Calculated properties

According to r2SCAN+rVV10, the etch step (*O)SiF3 + CF3(g) → *O• + SiF3(CF3)(g) (CF3• breaking the last Si-O back bond, from the Si side; once the site has reacted with 2 HF) on α-cristobalite SiO2(101) with 4.9 F per nm² (1.63 nm² cell) has an E_HOMO of the reacted slab (E_vac = 0, any gas product removed) of -9.05 eV, a lowest unoccupied energy level of the slab relative to vacuum after the reaction step and removal of any gaseous product of -7.38 eV and a Δμ per cell along the outward normal (final minus initial surface, any gaseous product removed) of -0.02 e Å.
According to r2SCAN+rVV10, the etch step (*N)2SiF2 + HF(g) + NH3(g) → (*N)SiF3 + *NH + NH3(g) (HF breaking the Si-N back bond, with NH3 as the proton's relay; once the site has reacted with 1 HF; the site also has a dative bond to *NH2) on (0001)-oriented β-Si3N4 capped with F and NH at respective areal densities of 6.0 and 6.0 per nm² (computational cell spanning 1.50 nm² in the surface plane) (remark: one edge is a state of the slab's back) has an E_HOMO − E_vac of the slab before reaction of -6.47 eV and a lowest unoccupied level of the slab relative to the vacuum level before reaction of -1.90 eV.
According to r2SCAN+rVV10, the etch step (*Si)SiI3 → *SiI + SiI2(g) (SiI2 leaving; once the site has reacted with 2 HI) on H-terminated Si(100)-(2×1) (one H per dimer atom) (computational cell spanning 1.18 nm² in the surface plane) (remark: its k-points omit Γ, so the gap may be too wide; may include the relief of strain in an etched pit) has an E_HOMO of the reacted slab (E_vac = 0, any gas product removed) of -5.41 eV and a lowest unoccupied energy level of the slab relative to vacuum after the reaction step and removal of any gaseous product of -3.57 eV.